Calculated properties

We ran r²SCAN on VWSb in P4/nmm and found that its mass per unit volume is 10.40 g cm⁻³, its E_hull (compound itself excluded from the hull) is 131 meV atom⁻¹, its E_coh is 5.11 eV per atom and its N(E_F) is 0.45 per eV per atom.